Calculated properties

Q: What does ωB97X-D3(BJ) give for gaseous HfCpH⁺ (doublet, cation of: (cyclopentadienyl)hydridohafnium)?
A: The shortest Hf–C bond length (central atom to ligand) is 2.389 Å, the max. central atom-ligand distance d(Hf-C) is 2.442 Å, the r(Hf-H) (center to ligand) is 1.813 Å and the Cg–Hf–H angle (Cg = Cp ring centroid) is 105 °.

Q: What does ωB97X-D3(BJ) give for gaseous HfCpCl2 (name: dichloro(cyclopentadienyl)hafnium)?
A: The shortest Hf–C bond length (central atom to ligand) is 2.435 Å, the max. central atom-ligand distance d(Hf-C) is 2.491 Å, the r(Hf-Cl) (center to ligand) is 2.359 Å, the θ_Cl-Hf-Cl is 116 °, the smallest Cl–Hf–Cp(centroid) angle is 120 ° and the largest Cl–Hf–Cp(centroid) angle is 124 °.

Task: estimate the PBE0-D3(BJ) result for gaseous HfCp(NH2)3.
Answer: closest Hf-C separation between the central atom and its ligands 2.480 Å, d_max(Hf-C), center to ligand 2.562 Å, Hf-N bond distance, center to ligand 2.038 Å, q(Hf) of the central atom, IAO 1.40 e and Bader partial charge on the Hf centre 2.44 e

Task: estimate the ωB97X-D3(BJ) result for gaseous Hf(EtCp)(NMe2)3⁺ (doublet, cation of: tris(dimethylamido)(ethylcyclopentadienyl)hafnium).
Answer: shortest Hf–C bond length (central atom to ligand) 2.458 Å, max. central atom-ligand distance d(Hf-C) 2.524 Å, shortest Hf–N bond length (central atom to ligand) 2.009 Å, max. central atom-ligand distance d(Hf-N) 2.250 Å, smallest EtCp-Hf-N angle 107 degrees and largest EtCp-Hf-N angle 120 degrees

Task: estimate the PBE0-D3(BJ) result for gaseous Hf(MeCp)H3.
Answer: closest Hf-C separation between the central atom and its ligands 2.455 Å, d_max(Hf-C), center to ligand 2.472 Å, Hf-H bond distance, center to ligand 1.851 Å, q(Hf) of the central atom, IAO 1.22 e and Bader partial charge on the Hf centre 2.19 e

Q: What does ωB97X-D3(BJ) give for gaseous HfCp2(OMe)2⁻ (doublet, anion of: bis(cyclopentadienyl)dimethoxohafnium) (remark: more diffuse functions might bind the anion more; the ion is at best metastable)?
A: The shortest Hf–C bond length (central atom to ligand) is 2.457 Å, the max. central atom-ligand distance d(Hf-C) is 2.556 Å, the shortest Hf–O bond length (central atom to ligand) is 2.077 Å, the max. central atom-ligand distance d(Hf-O) is 2.092 Å, the Cp(centroid)–Hf–Cp(centroid) angle is 133 ° and the θ_min(Cp–Hf–O) is 107 °.

Task: estimate the ωB97X-D3(BJ) result for gaseous HfCp(NH2)2 (name: diamido(cyclopentadienyl)hafnium).
Answer: shortest Hf–C bond length (central atom to ligand) 2.456 Å, max. central atom-ligand distance d(Hf-C) 2.559 Å, r(Hf-N) (center to ligand) 2.048 Å, θ_min(Cp–Hf–N) 113 °, widest Cp-Hf-N bond angle 137 ° and θ_N-Hf-N 110 °

Task: estimate the ωB97X-D3(BJ) result for gaseous Hf(MeCp)2Me⁺ (singlet, cation of: methylbis(methylcyclopentadienyl)hafnium).
Answer: shortest Hf–C bond length (central atom to ligand) 2.221 Å, max. central atom-ligand distance d(Hf-C) 2.468 Å, smallest C-Hf-MeCp angle 110 degrees, largest C-Hf-MeCp angle 111 degrees and MeCp-Hf-MeCp angle 138 degrees

Q: What does ωB97X-D3(BJ) give for gaseous Hf(MeCp)⁻ (triplet, anion of: (methylcyclopentadienyl)hafnium) (remark: a ground state's spin is unsure; more diffuse functions might bind the anion more)?
A: The shortest Hf–C bond length (central atom to ligand) is 2.420 Å and the max. central atom-ligand distance d(Hf-C) is 2.434 Å.

Q: What does ωB97X-D3(BJ) give for gaseous HfCp2Me⁻ (singlet, anion of: bis(cyclopentadienyl)(methyl)hafnium) (remark: more diffuse functions might bind the anion more)?
A: The shortest Hf–C bond length (central atom to ligand) is 2.328 Å, the max. central atom-ligand distance d(Hf-C) is 2.550 Å, the C–Hf–Ct angle (Ct = cyclopentadienyl centroid) is 110 ° and the Cp(centroid)–Hf–Cp(centroid) angle is 140 °.

Task: estimate the PBE0-D3(BJ) result for gaseous Hf(MeCp)Cl3.
Answer: closest Hf-C separation between the central atom and its ligands 2.462 Å, d_max(Hf-C), center to ligand 2.483 Å, Hf-Cl bond distance, center to ligand 2.338 Å, q(Hf) of the central atom, IAO 1.23 e and Bader partial charge on the Hf centre 2.35 e

Q: What does ωB97X-D3(BJ) give for gaseous Hf(EtCp)(NMe2)⁻ (doublet, anion of: (dimethylamido)(ethylcyclopentadienyl)hafnium)?
A: The shortest Hf–C bond length (central atom to ligand) is 2.469 Å, the max. central atom-ligand distance d(Hf-C) is 2.619 Å, the Hf–N distance is 2.093 Å and the EtCp-Hf-N angle is 173 degrees.

Q: What does PBE0-D3(BJ) give for gaseous Hf(allyl)(NMe2)3?
A: The closest Hf-C separation between the central atom and its ligands is 2.325 Å, the d_max(Hf-C), center to ligand is 2.699 Å, the closest Hf-N separation between the central atom and its ligands is 2.019 Å, the d_max(Hf-N), center to ligand is 2.038 Å, the q(Hf) of the central atom, IAO is 1.34 e and the Bader partial charge on the Hf centre is 2.38 e.

Task: estimate the PBE0-D3(BJ) result for gaseous HfCp2(OiPr)2.
Answer: closest Hf-C separation between the central atom and its ligands 2.523 Å, d_max(Hf-C), center to ligand 2.547 Å, Hf-O bond distance, center to ligand 1.950 Å, q(Hf) of the central atom, IAO 1.42 e and Bader partial charge on the Hf centre 2.43 e

Task: estimate the PBE0-D3(BJ) result for gaseous Hf(MeCp)(OEt)3.
Answer: closest Hf-C separation between the central atom and its ligands 2.507 Å, d_max(Hf-C), center to ligand 2.533 Å, Hf-O bond distance, center to ligand 1.927 Å, q(Hf) of the central atom, IAO 1.48 e and Bader partial charge on the Hf centre 2.55 e

Q: What does ωB97X-D3(BJ) give for gaseous HfCp2(OMe)⁻ (singlet, anion of: bis(cyclopentadienyl)(methoxo)hafnium) (remark: more diffuse functions might bind the anion more; the ion is at best metastable)?
A: The shortest Hf–C bond length (central atom to ligand) is 2.363 Å, the max. central atom-ligand distance d(Hf-C) is 2.593 Å, the Hf–O distance is 2.010 Å, the Cp(centroid)–Hf–Cp(centroid) angle is 132 °, the θ_min(Cp–Hf–O) is 109 ° and the widest Cp-Hf-O bond angle is 119 °.